Relaxed structures from a DFT study of interstitial O at the As core of the 90° Shockley partial in GaAs (F-43m)

They can include metastable forms and reference structures, such as a clean host or a free molecule. Learned potentials proposed many of the starting structures, and made any amorphous part.

The defect in the dipole's cell (As288Ga288O, charge -1, net moment 1 μB), relaxed in r2SCAN:
577
Lattice="19.6274 -19.6999 0.0151 21.968 19.6999 -0.0305 0 0 16.0337" pbc="T T T"
As 20.434 -16.826 0.04
Ga 22.725 -15.997 0.031
As 15.677 -13.537 0.031
As 22.621 -13.541 0.02
Ga 17.999 -12.715 0.029
Ga 24.902 -12.681 0.007
As 10.989 -10.281 0.035
As 17.97 -10.254 0.02
As 24.869 -10.241 0.003
Ga 13.316 -9.428 0.011
Ga 20.29 -9.435 0.015
As 20.326 -6.976 0.012
Ga 29.481 -6.236 -0.002
Ga 8.604 -6.124 0.024
Ga 15.704 -6.144 0.009
Ga 22.644 -6.149 0.005
As 8.513 -3.665 0.028
As 15.831 -3.687 0.002
As 22.769 -3.689 0.002
Ga 3.824 -2.863 0.031
Ga 18.19 -2.869 0.007
As 18.529 -0.423 0.008
As 38.183 -0.444 0.011
Ga 20.851 0.423 -0.002
As 35.432 2.83 0.045
As 7.631 2.88 -0.007
As 21.127 2.874 -0.005
As 14.354 3.004 -0.006
Ga 30.591 3.624 0.023
Ga 23.457 3.708 -0.012
Ga 37.753 3.704 0.023
Ga 16.633 3.758 0
As 30.603 6.107 0
As 16.704 6.193 -0.002
As 23.575 6.163 -0.007
Ga 32.958 6.918 0.025
Ga 18.996 7.003 -0.003
Ga 25.906 6.98 -0.008
As 25.947 9.441 -0.005
As 19.018 9.451 0.001
Ga 14.435 10.178 -0.012
Ga 21.32 10.265 -0.007
Ga 28.274 10.264 0
As 14.419 12.603 -0.005
As 21.289 12.717 -0.007
As 28.252 12.727 -0.005
Ga 23.59 13.547 -0.003
As 23.489 16.002 -0.002
Ga 18.859 16.793 -0.013
Ga 31.794 -3.122 0.057
As 3.463 -0.413 0.111
Ga 1.122 0.417 0.074
Ga 7.918 0.398 0.07
As 32.222 -0.717 0.316
Ga 13.879 0.622 0.277
As 34.452 -0.816 1.342
Ga 11.641 0.614 1.315
As 12.244 -3.575 1.861
Ga 35.085 -3.136 1.928
As 10.967 2.937 1.903
Ga 8.701 7.015 1.95
Ga 19.288 -15.988 2.045
As 19.171 -13.534 2.033
As 26.045 -13.502 1.997
Ga 14.467 -12.759 2.041
Ga 21.477 -12.713 2.024
As 14.469 -10.273 2.025
As 21.443 -10.257 2.018
As 28.297 -10.255 1.989
Ga 30.601 -9.501 1.999
Ga 9.822 -9.403 2.034
Ga 16.802 -9.438 2.027
Ga 23.745 -9.426 2.013
As 30.582 -7.077 2.005
As 16.843 -6.968 2.028
As 23.774 -6.974 2.01
As 9.834 -6.908 2.024
Ga 32.893 -6.388 2.031
Ga 19.18 -6.152 2.018
Ga 26.08 -6.161 2.001
Ga 12.182 -6.059 1.953
As 5.038 -3.67 2.039
As 19.311 -3.691 2.021
As 26.178 -3.705 2.002
Ga 21.651 -2.854 2.007
Ga 28.488 -2.918 2.001
Ga 14.683 -2.813 1.985
As 28.731 -0.46 1.957
As 21.982 -0.406 1.995
Ga 17.488 0.412 2.032
Ga 24.351 0.426 1.959
Ga 39.234 0.45 2.027
As 4.246 2.873 2.017
As 17.707 2.871 2.002
As 24.618 2.877 1.98
Ga 20.008 3.704 2.002
Ga 26.983 3.675 1.974
Ga 6.496 3.758 1.972
Ga 13.208 3.827 1.972
As 34.121 6.008 2.031
As 27.08 6.146 1.985
As 13.268 6.247 1.999
As 20.122 6.16 1.998
Ga 15.573 6.993 2.005
Ga 22.432 6.988 1.997
Ga 29.428 6.956 2.006
As 15.58 9.43 2.009
As 22.474 9.445 1.997
As 29.46 9.439 2
Ga 17.864 10.264 2.007
Ga 24.789 10.273 1.998
As 17.826 12.72 2.008
As 24.769 12.733 2
Ga 20.123 13.521 1.994
Ga 27.088 13.569 2.005
As 20.025 15.971 1.987
Ga 22.297 16.825 1.996
As 21.937 19.279 2.025
As 16.974 -16.803 2.063
As 32.854 -3.99 2.054
Ga 7.358 -2.794 2.075
As 15.202 -0.402 2.063
Ga 4.672 0.426 2.087
Ga 30.997 0.38 2.138
As 31.677 2.775 2.068
Ga 34.193 3.452 2.148
As 7.051 -0.338 2.217
As 33.924 0.369 3.347
As 11.754 -0.363 3.64
Ga 11.195 -2.754 3.921
Ga 9.861 3.812 3.933
As 9.851 6.245 3.945
As 20.452 -16.821 4.045
Ga 22.742 -15.988 4.039
As 15.692 -13.526 4.044
As 22.627 -13.535 4.028
Ga 18.01 -12.706 4.037
Ga 24.918 -12.705 4.017
As 10.981 -10.281 4.035
As 17.979 -10.252 4.027
As 24.879 -10.255 4.015
Ga 13.301 -9.404 4.019
Ga 20.296 -9.432 4.022
Ga 27.175 -9.443 4.001
As 20.334 -6.976 4.017
As 27.183 -7.002 4.008
As 13.324 -6.912 3.994
Ga 29.484 -6.237 4.015
Ga 15.678 -6.117 4.029
Ga 22.648 -6.142 4.012
Ga 8.68 -6.009 4.034
As 29.52 -3.802 4.019
As 22.773 -3.688 4.008
As 15.775 -3.649 4.036
As 36.225 -3.648 4.029
As 8.708 -3.5 4.041
Ga 3.799 -2.875 4.03
Ga 18.156 -2.852 4.019
Ga 25.092 -2.856 4.009
As 3.461 -0.419 4.032
As 25.396 -0.408 4.001
Ga 1.144 0.425 4.018
Ga 20.85 0.422 4.017
Ga 27.726 0.43 4.008
As 14.28 2.872 3.958
As 21.141 2.874 3.999
As 28.105 2.866 4.007
As 7.579 3.004 4.001
Ga 16.574 3.687 4
Ga 23.472 3.706 3.991
As 16.679 6.143 4.004
As 30.578 6.122 4.026
As 23.59 6.167 3.994
Ga 32.938 6.92 4.009
Ga 12.14 7.034 4.001
Ga 18.976 6.971 4.001
Ga 25.921 6.99 3.992
As 19.01 9.426 3.999
As 12.136 9.464 4
As 25.97 9.46 3.996
Ga 14.447 10.218 4.024
Ga 21.312 10.251 4
Ga 28.302 10.3 4.003
As 14.428 12.652 4.041
As 21.28 12.704 3.999
As 28.312 12.784 4.002
Ga 23.581 13.533 3.999
Ga 16.675 13.562 4.012
As 23.472 15.988 3.997
Ga 18.903 16.786 4.002
Ga 31.827 -3.132 4.075
As 31.924 -0.708 4.118
As 38.226 -0.47 4.067
As 18.506 -0.408 4.073
Ga 14.05 0.396 4.05
Ga 30.497 3.648 4.051
Ga 37.808 3.729 4.068
As 35.547 2.786 4.201
Ga 8.084 0.616 4.301
Ga 35.93 0.175 4.638
Ga 10.318 0.605 5.338
As 10.944 2.931 5.912
As 19.174 -13.537 6.042
As 26.057 -13.487 6.032
Ga 14.467 -12.758 6.043
Ga 21.479 -12.712 6.035
As 14.465 -10.275 6.022
As 21.442 -10.256 6.027
As 28.333 -10.224 6
Ga 9.818 -9.407 6.037
Ga 16.799 -9.448 6.028
Ga 23.744 -9.42 6.015
Ga 30.636 -9.422 6.015
As 16.845 -6.982 6.019
As 23.775 -6.967 6.016
As 30.655 -6.978 6.02
As 9.831 -6.912 6.037
Ga 19.178 -6.162 6.018
Ga 12.176 -6.061 6.016
Ga 26.082 -6.148 6.012
As 5.013 -3.699 6.025
As 19.306 -3.705 6.01
As 26.188 -3.693 6.013
As 12.23 -3.572 6.013
Ga 21.641 -2.867 6.007
Ga 28.498 -2.879 6.025
Ga 7.318 -2.812 6.024
As 21.953 -0.418 6.009
As 28.852 -0.436 6.006
Ga 24.264 0.439 5.989
Ga 39.382 0.414 6.035
As 31.698 2.793 6.049
As 4.246 2.884 6.031
As 17.687 2.864 6.008
As 24.593 2.885 6.004
Ga 13.232 3.722 5.971
Ga 20.003 3.69 6.001
Ga 26.946 3.711 6.008
Ga 6.509 3.769 6.03
As 34.096 6.079 6.032
As 13.259 6.173 5.987
As 20.119 6.151 6.002
As 27.064 6.17 6.007
Ga 8.722 7.031 5.964
Ga 15.556 6.968 6.008
Ga 22.432 6.976 6
Ga 29.413 6.972 6.026
As 15.579 9.412 6.021
As 22.471 9.434 6.002
As 29.453 9.449 6.016
Ga 17.866 10.249 5.997
Ga 24.786 10.258 6.002
As 17.838 12.704 5.991
As 24.759 12.717 6.001
Ga 20.135 13.517 6.009
Ga 27.075 13.546 6.001
As 20.039 15.962 6.014
Ga 22.317 16.817 6.01
As 22.072 19.28 6.024
As 17.02 -16.839 6.076
Ga 19.31 -15.99 6.063
Ga 32.964 -6.178 6.059
As 32.988 -3.716 6.11
Ga 14.638 -2.785 6.062
Ga 35.223 -2.698 6.097
As 6.765 -0.401 6.103
Ga 4.488 0.42 6.069
Ga 17.314 0.418 6.072
Ga 34.141 3.589 6.065
As 14.922 -0.333 6.201
Ga 31.244 0.356 6.24
O 35.449 -0.758 6.251
As 10.205 -0.388 7.644
Ga 10.82 -2.778 7.921
Ga 35.9 0.141 7.916
Ga 27.661 0.428 7.941
Ga 9.876 3.782 7.931
As 15.653 -13.595 8.042
As 22.633 -13.534 8.037
Ga 17.977 -12.743 8.042
Ga 24.912 -12.67 8.024
As 10.973 -10.273 8.048
As 17.956 -10.276 8.035
As 24.883 -10.229 8.019
Ga 13.306 -9.434 8.026
Ga 20.277 -9.447 8.029
Ga 27.185 -9.426 8.002
As 13.351 -6.957 7.999
As 20.315 -6.986 8.027
As 27.202 -6.984 8.009
Ga 22.631 -6.154 8.019
Ga 29.504 -6.199 8.018
Ga 8.601 -6.121 8.042
Ga 15.698 -6.149 8.024
As 29.557 -3.76 8.022
As 8.511 -3.663 8.044
As 15.825 -3.692 8.017
As 22.746 -3.697 8.017
As 36.274 -3.746 8.039
Ga 3.832 -2.867 8.047
Ga 18.182 -2.874 8.019
Ga 25.062 -2.859 8.004
As 38.283 -0.453 8.021
As 18.518 -0.428 8.018
As 25.339 -0.408 7.992
Ga 20.835 0.422 8.002
As 35.396 2.65 7.981
As 7.635 2.885 8.01
As 21.126 2.871 8.011
As 28.097 2.861 8.007
As 14.357 3.003 8.008
Ga 37.699 3.629 8.016
Ga 23.455 3.707 8.012
Ga 16.638 3.753 8.013
As 30.57 6.109 8.036
As 9.845 6.218 7.962
As 16.71 6.189 8.012
As 23.576 6.163 8.011
Ga 32.919 6.931 8.032
Ga 12.142 6.999 7.985
Ga 19.001 7.001 8.005
Ga 25.905 6.982 8.017
As 12.139 9.434 7.989
As 25.945 9.442 8.015
As 19.023 9.45 8.003
Ga 14.435 10.231 8.018
Ga 21.327 10.26 8.009
Ga 28.273 10.261 8.024
As 14.418 12.673 8.048
As 21.296 12.711 8.012
As 28.251 12.725 8.015
Ga 16.696 13.505 7.994
Ga 23.597 13.541 8.011
As 23.498 15.994 8.014
Ga 18.911 16.799 8.028
As 20.462 -16.826 8.066
Ga 22.744 -15.99 8.052
Ga 31.83 -2.941 8.12
As 3.5 -0.414 8.124
Ga 1.176 0.421 8.088
Ga 7.917 0.401 8.085
Ga 30.506 3.625 8.053
As 32.273 -0.567 8.312
Ga 13.883 0.62 8.29
Ga 11.642 0.614 9.328
As 12.241 -3.575 9.878
As 34.689 -0.564 9.868
As 28.676 -0.457 9.942
As 10.969 2.937 9.917
As 19.166 -13.541 10.043
As 26.051 -13.499 10.012
Ga 14.454 -12.781 10.042
Ga 21.473 -12.718 10.036
As 14.46 -10.29 10.034
As 21.436 -10.263 10.03
As 28.311 -10.248 10.001
Ga 30.622 -9.494 10.008
Ga 16.791 -9.45 10.04
Ga 23.738 -9.431 10.025
As 30.614 -7.07 10.005
As 16.833 -6.978 10.042
As 23.764 -6.98 10.02
As 9.831 -6.906 10.042
Ga 19.168 -6.16 10.033
Ga 26.069 -6.168 10.01
Ga 12.179 -6.059 9.969
As 19.292 -3.699 10.037
As 26.151 -3.715 10.005
Ga 21.625 -2.86 10.021
Ga 28.451 -2.911 10.002
Ga 35.121 -2.946 10.04
Ga 14.681 -2.815 10.002
As 21.907 -0.408 10.028
Ga 17.489 0.408 10.049
Ga 24.239 0.438 10
Ga 39.318 0.422 10.038
As 4.252 2.873 10.041
As 17.708 2.865 10.017
As 24.598 2.88 10.018
Ga 34.141 3.469 10.003
Ga 20.008 3.7 10.019
Ga 26.968 3.689 10.027
Ga 6.502 3.76 9.992
Ga 13.21 3.826 9.985
As 34.096 6.005 10.005
As 13.27 6.247 10.01
As 20.123 6.157 10.01
As 27.067 6.155 10.025
Ga 29.42 6.947 10.048
Ga 8.708 7.021 9.964
Ga 15.574 6.991 10.013
Ga 22.433 6.987 10.017
As 15.585 9.427 10.014
As 22.475 9.443 10.016
As 29.457 9.433 10.03
Ga 17.873 10.252 10.008
Ga 24.789 10.274 10.02
As 17.843 12.701 10.004
As 24.77 12.733 10.02
Ga 20.133 13.518 10.016
Ga 27.089 13.57 10.025
As 20.047 15.966 10.027
Ga 22.317 16.817 10.019
As 22.003 19.272 10.028
As 16.974 -16.833 10.051
Ga 19.278 -15.993 10.052
Ga 9.816 -9.401 10.054
Ga 32.892 -6.252 10.078
As 32.867 -3.826 10.13
As 5.04 -3.67 10.059
Ga 7.359 -2.794 10.094
As 15.201 -0.403 10.08
Ga 4.678 0.427 10.113
As 31.669 2.735 10.07
As 7.055 -0.338 10.237
Ga 30.989 0.331 10.178
As 11.752 -0.362 11.656
Ga 35.856 0.395 11.826
Ga 11.195 -2.753 11.938
Ga 27.63 0.394 11.941
Ga 9.861 3.805 11.949
As 15.678 -13.552 12.046
As 22.616 -13.546 12.042
Ga 17.997 -12.724 12.045
Ga 24.908 -12.721 12.03
As 10.983 -10.29 12.044
As 17.969 -10.265 12.04
As 24.863 -10.275 12.026
Ga 27.158 -9.475 12.01
Ga 13.303 -9.407 12.029
Ga 20.287 -9.444 12.034
As 20.323 -6.987 12.031
As 27.154 -7.043 12.013
As 13.323 -6.914 12.008
Ga 29.462 -6.329 12.003
Ga 22.634 -6.154 12.023
Ga 15.677 -6.119 12.045
As 29.456 -3.918 11.979
As 36.255 -3.77 12.031
As 22.746 -3.699 12.019
Ga 18.152 -2.854 12.041
Ga 25.057 -2.871 12.005
As 25.32 -0.419 12.005
As 38.198 -0.437 12.01
As 28.128 2.825 12.03
As 35.433 2.826 12.019
As 14.279 2.871 11.974
As 21.131 2.877 12.026
As 7.579 2.999 12.02
Ga 16.574 3.681 12.014
Ga 23.461 3.712 12.021
Ga 37.75 3.691 12.018
As 16.68 6.135 12.013
As 9.848 6.236 11.96
As 23.584 6.172 12.021
Ga 32.942 6.906 12.016
Ga 12.138 7.021 12.015
Ga 18.978 6.962 12.013
Ga 25.915 7 12.023
As 12.131 9.446 12.014
As 19.014 9.413 12.006
As 25.967 9.467 12.023
Ga 14.441 10.201 12.022
Ga 21.312 10.249 12.019
Ga 28.301 10.304 12.026
As 14.427 12.628 12.033
As 21.284 12.702 12.02
As 28.311 12.787 12.023
Ga 16.695 13.486 12.015
Ga 23.583 13.534 12.02
As 23.478 15.988 12.025
Ga 18.876 16.81 12.013
As 20.435 -16.827 12.06
Ga 22.729 -15.997 12.056
Ga 8.681 -6.01 12.055
As 15.772 -3.651 12.054
As 8.709 -3.5 12.062
Ga 31.681 -3.051 12.133
Ga 3.803 -2.874 12.053
As 3.458 -0.419 12.059
As 18.489 -0.408 12.104
Ga 1.138 0.42 12.052
Ga 14.049 0.396 12.068
Ga 20.825 0.425 12.059
Ga 30.563 3.584 12.081
As 30.59 6.078 12.061
Ga 8.079 0.611 12.324
As 31.159 -0.647 12.534
Ga 10.316 0.601 13.358
As 28.911 -0.616 13.756
As 34.834 -0.467 13.833
As 10.942 2.926 13.93
As 26.042 -13.503 14.049
Ga 14.507 -12.716 14.049
Ga 21.468 -12.725 14.049
As 21.43 -10.268 14.042
As 28.306 -10.259 14.015
As 14.484 -10.246 14.034
Ga 30.609 -9.482 14.033
Ga 16.814 -9.431 14.043
Ga 23.731 -9.441 14.029
As 30.601 -7.055 14.031
As 16.853 -6.971 14.035
As 23.753 -6.991 14.028
Ga 32.905 -6.307 14.045
Ga 19.186 -6.155 14.036
Ga 26.058 -6.195 14.018
Ga 12.178 -6.064 14.033
As 5.012 -3.697 14.047
As 19.312 -3.7 14.031
As 26.125 -3.747 14.01
As 12.23 -3.574 14.03
Ga 28.427 -3.013 13.958
Ga 21.647 -2.864 14.03
Ga 35.083 -2.936 13.996
Ga 7.318 -2.812 14.045
As 21.962 -0.415 14.04
Ga 24.276 0.44 14.019
Ga 39.29 0.419 14.034
As 4.234 2.877 14.049
As 17.681 2.867 14.03
As 24.605 2.885 14.023
Ga 13.23 3.718 13.99
Ga 19.995 3.694 14.025
Ga 26.967 3.7 14.005
Ga 6.498 3.757 14.047
As 34.156 6.133 14.033
As 13.254 6.167 14.005
As 20.111 6.155 14.025
As 27.073 6.162 14.024
Ga 8.707 7.004 13.981
Ga 15.554 6.953 14.017
Ga 22.424 6.98 14.022
Ga 29.424 6.967 14.039
As 15.579 9.39 14.019
As 22.467 9.437 14.024
As 29.458 9.445 14.031
Ga 17.873 10.212 14.012
Ga 24.781 10.264 14.024
As 17.853 12.653 13.999
As 24.756 12.722 14.024
Ga 20.127 13.524 14.021
Ga 27.072 13.551 14.02
As 20.027 15.981 14.021
Ga 22.306 16.825 14.028
As 22.008 19.285 14.04
As 16.96 -16.829 14.071
Ga 19.27 -16 14.066
As 19.16 -13.544 14.055
Ga 9.826 -9.419 14.053
As 9.835 -6.921 14.054
As 32.874 -3.883 14.068
Ga 14.638 -2.785 14.082
As 6.757 -0.402 14.128
Ga 4.476 0.414 14.098
Ga 17.307 0.42 14.101
As 31.901 2.808 14.091
Ga 34.233 3.668 14.052
As 14.917 -0.332 14.223
Ga 32.559 0.411 14.186
As 10.206 -0.391 15.663
Ga 35.9 0.433 15.819
Ga 10.822 -2.78 15.939
As 25.484 -0.417 15.95
Ga 27.869 0.423 15.906
Ga 9.872 3.775 15.949
Ga 27.171 -9.446 16.019
As 13.357 -6.953 16.017
As 27.179 -7.005 16.026
As 29.494 -3.795 16.01
As 36.253 -3.826 15.964
Ga 25.093 -2.862 16.023
As 28.176 2.861 15.982
As 9.838 6.208 15.981
Ga 12.134 6.987 16.007
As 12.126 9.417 16.014
Ga 16.7 13.437 15.992
